Computed values

Q: What does PET-OMat-S (machine-learned potential) give for Li$_4$MnNiGe$_2$S$_8$ [#38]?
A: The arithmetic mean of the Voigt and Reuss shear moduli is 17.52 GPa, the polycrystalline Young's modulus (Hill) is 46.31 GPa, the ν$_H$ is 0.321, the longitudinal wave velocity of the polycrystalline aggregate is 4.877 km/s, the shear sound speed (polycrystalline) is 2.502 km/s and the θ$_D$^el is 306.7 K.